At the r²SCAN+D3(BJ) level, TaVPt2 (C2/m) shows a formation energy of -0.64 eV per atom.
At the r²SCAN+rVV10+SOC level, the neutral point defect Ti_Nb (next to 8 Nb) in TiTa2Nb5 (I4/mmm) (32-atom supercell, referenced to the pure elements) (remark: doubtful: it includes the strain energy of another functional's geometry) shows a formation energy of 0.24 eV.
According to r2SCAN, the neutral point defect V_Cu in LaAgCuZn3 (P-6m2) (36-atom supercell, referenced to the pure elements) has a formation energy of 0.70 eV.
At the MACE-MPA-0 (machine-learned potential) level, Sc6WSb2 (P-62m) shows a volume of 22.8 Å³ per atom.
According to r2SCAN, CsAuS2 (P4/mbm) has a hole mass (harmonic mean over directions) of 1.174 m_e, a shear modulus (Hill average) of 13.24 GPa, a Young's modulus (Hill average) of 34.05 GPa, an elastic constant C11 of 33.51 GPa, an elastic constant C12 of 15.72 GPa and an elastic constant C13 of 12.49 GPa.
According to optB86b-vdW, the point defect Ge_Si (next to 6 Fe, 1 Ir and 6 Si) in Fe3IrSi4 (R3) (site fraction 1/16) has a density of states within about 0.4 eV of the Fermi level of 0.756 states/eV per atom, a spin polarisation near the Fermi level of 2.04 %, a net spin moment of the cell of 5.134 μB and a largest spin moment on one atom of 0.564 μB.
According to r²SCAN+SOC, the (100) surface of Ag8Sn3 (C2/m) (9.1 Å film) has a surface energy of 0.82 J/m².
At the HISS level, a (11-20)-oriented RbEuS2 surface (R-3m) (t_film = 8.3 Å) (remark: doubtful: this k-mesh is coarse for a metal) shows an electron affinity of 3.39 eV.
According to LDA, Hg substituting for Ag in Ca2Mg3Ag (P63/mmc) (1 in 6) has a density of states within about 0.4 eV of the Fermi level of 0.617 states/eV per atom.
According to MACE-MPA-0 (machine-learned potential), Zr3TiN4 (I4/mmm) has a volume of 11.7 Å³ per atom.
According to HSE06+D3, Y6C3BrCl5 (Cm) has a volume of 22.4 Å³ per atom.
At the MS-PBEl level, InAl3As2Sb2 (R3m) (remark: doubtful: it includes the strain energy of another functional's geometry) shows a formation energy of -0.27 eV per atom.